Calculated properties

rev-vdW-DF2 predicts that the neutral point defect v_Mo in MoVS2Se2 (P3m1) (24 atoms/cell) has an average outward displacement of the defect's nearest neighbors of -0.019 angstrom and a largest atomic shift in the host crystal of 0.099 angstrom.

PET-MAD-S 1.6 (machine-learned potential) predicts that a (100)-oriented TiTa surface (Cmmm) (9.7 Å thick film) has a γ_surf of 2.3 J/m^2.